First-principles data

compound & space group & case & experiment & theory & remark & result \\
\hline
NbTaLu$_{2}$O$_{8}$ & No. 3 & nitrogen-for-oxygen substitution (N$_{\mathrm{O}}$) (site 1 of 4), substituted fraction x = 1/16 & - & HSE06 & doubtful & calculated largest gap near E$_{F}$ 2.321 eV \\
monoclinic gallium oxide & - & (100) face, t$_{film}$ = 5.9 Å & bulk Ga2O3 (β, C2/m): smallest direct gap 4.9 eV (ARPES) & HSE06@PBE & - & calculated lowest direct band-gap energy E$_{dir}$ 4.160 eV \\
w-BN & P63mc & (11-20) surface, 12.7 Å film & - & PBEsol & - & surface formation energy 2.56 J/m² \\
NbTaMgO$_{6}$ & No. 113 & neutral tantalum-on-magnesium antisite defect (Ta$_{\mathrm{Mg}}$), 36-atom supercell & - & PBEsol & doubtful: the moment doesn't fit the electron count, so bands are partly filled on this k-mesh & calculated largest gap near E$_{F}$ 2.510 eV; calculated occupied-unoccupied gap 0.000 eV \\
ordered Ge$_{0.75}$Si$_{0.25}$ & No. 186 & (10$\bar{1}$0) face, slab thickness 10.4 Å, H-passivated & - & LDA & - & electron affinity χ 3.87 eV \\
β-germanium nitride & No. 176 & - & - & HSE06@PBE & - & calculated lowest direct band-gap energy E$_{dir}$ 3.261 eV \\
ditantalum silicide & No. 140 & (101) face, t$_{film}$ = 3.9 Å & - & PBEsol & doubtful: it includes the strain energy of another functional's geometry & surface formation energy 2.84 J/m² \\
PbGeCTe & No. 160 & sheet, 1-layer slab & - & rev-vdW-DF2 & - & cleavage energy E$_{cl}$ 0.52 J/m² \\